[PBE+D3] SnGeO4 (Cmmm, orthorhombic) (remark: doubtful: it includes the strain energy of another functional's geometry): formation energy = -1.55 eV per atom
[PET-OMat-S (machine-learned potential)] Zr4PtPd3Si4 (Pm, monoclinic): formation energy = -1.05 eV per atom
[DFT (PBEsol)] Pd2GeSi (P21/m, monoclinic): formation energy = -0.57 eV per atom
[DFT (r2SCAN)] Y4Pt4Sn3Ge (P-43m, cubic): formation energy = -1.10 eV per atom